Simulation summary

Cs2LiGaH4F2 (C2/m), +1% uniaxial strain along [001]; GLLB-SC; electron effective mass m* 0.68 mₑ
4H-ZnS (P63mc); PBEsol; electron effective mass m* 0.17 mₑ [measured: ZnS (phase not stated): electron mass = 0.28 m_e (at Γ)]
SnGeS4 (I-4), +2.4% uniaxial strain along [100], other dimensions held; PBEsol; electron effective mass m* 0.35 mₑ
rutile-type MnF<sub>2</sub>; PBE; electron effective mass m* 0.53 mₑ
tetragonal ZrHfO<sub>4</sub> (I4<sub>1</sub>/a); PBE; electron effective mass m* 0.87 mₑ
cubic SnK<sub>2</sub>Br<sub>6</sub> (Fm-3m); r²SCAN; electron effective mass m* 0.34 mₑ
AlIn3N4 (P-43m); r²SCAN; electron effective mass m* 0.10 mₑ
S1 Se1 Te2 Zn4 (#6); PBE+D3(BJ); electron effective mass m* 0.10 mₑ
Cs2S (P42/mnm); LDA+SOC; electron effective mass m* 0.37 mₑ
monoclinic ZnLi<sub>2</sub>O<sub>2</sub> (P2<sub>1</sub>/c); PW91; electron effective mass m* 0.49 mₑ
TiO2 (Fm-3m), on the lattice of ZrO2; LDA; electron effective mass m* 0.81 mₑ [measured: unstrained TiO2 (anatase, I41/amd): electron mass = 1 m_e (smallest effective mass, slightly oxygen-deficient)]
RbLiMgF4 (P4/mmm), at 8 GPa; WC; electron effective mass m* 0.57 mₑ
tetragonal GaNaSe<sub>2</sub> (I4/mcm); LDA; electron effective mass m* 0.33 mₑ
MgCd3ZnTe5 (Cm), +2% biaxial strain in the (001) plane, other dimensions held; r²SCAN; electron effective mass m* 0.11 mₑ
rutile HfO<sub>2</sub>; PBEsol+U; electron effective mass m* 0.73 mₑ
monoclinic Mo<sub>2</sub>W<sub>2</sub>Se<sub>7</sub>Te (Pm); LDA; electron effective mass m* 0.71 mₑ
w-AlN, at 6 gigapascals; PBE+D3(BJ); electron effective mass m* 0.32 mₑ
BiSbSe3, sheet; LDA; electron effective mass m* 0.10 mₑ
matlockite-type CaFI (P4/nmm); PBEsol; electron effective mass m* 0.59 mₑ
ZrGeO4 (I-4m2); revTPSS; electron effective mass m* 0.58 mₑ
trigonal SnRbCsF<sub>6</sub> (P3m1); PBEsol; electron effective mass m* 0.65 mₑ
CsCl-type CsH, +2.25% shear, axes [110] and [001]; PBE+D3(BJ) (remark: doubtful); electron effective mass m* 0.39 mₑ
SnPbBi4Te8, sheet; GLLB-SC (remark: doubtful: the gap is so narrow that the bands may be inverted); electron effective mass m* 0.12 mₑ
monoclinic GaIn<sub>4</sub>P<sub>4</sub>As (Cm), biaxially strained by +1% in the (001) plane; PBE; electron effective mass m* 0.04 mₑ
tetragonal Cd<sub>5</sub>Se<sub>4</sub>Te (I-4m2); r²SCAN; electron effective mass m* 0.08 mₑ
ZrHfN<sub>2</sub>Br<sub>2</sub>, 2D sheet, in-plane uniaxial ε = +6%, ⊥ shortest lattice translation; PBEsol; electron effective mass m* 0.63 mₑ
tetragonal Zr<sub>2</sub>LaKO<sub>6</sub> (P4/mmm), at 10 gigapascals; PBE; electron effective mass m* 0.55 mₑ
Pb3CdSe4 (C2/m), +3% biaxial strain in the (100) plane, other dimensions held; PBE; electron effective mass m* 0.20 mₑ
W2TeSe3, sheet; optB88-vdW; electron effective mass m* 0.40 mₑ
InAl2As3 (C222); LDA; electron effective mass m* 0.07 mₑ
orthorhombic RbOH (Cmcm), +3% shear, axes [010] and [001]; TPSS (remark: doubtful: it relaxed to a cell whose proportions differ from the given one's by over 8%); electron effective mass m* 0.52 mₑ
KBiHf2O6 (Pmm2), +1.5% uniaxial strain along [010]; SCAN (remark: doubtful); electron effective mass m* 1.22 mₑ